When extra O atom at an interstitial site near the amorphous Al2O3/amorphous SiO2 interface (distance to interface 1 = 2.7 Å, in a-Al2O3, local coordination 1 Al + 1 Si at q = 0, 3 Al at q = -2) is calculated with TASK (remark: one site in one model; shallow levels aren't counted; includes a wider rearrangement of the stack; the defect moves or rebonds away from this site), the stable charge state q at EF = EV (amorphous Al2O3) is 0.00 e and the q(EF = E_CBM), a-Al2O3 is -2 e.